formula & symmetry & functional & energy of formation [eV/atom] \\
\hline
AlCu2GaO4 & I-4 & SevenNet-0 (machine-learned potential) & -1.55 \\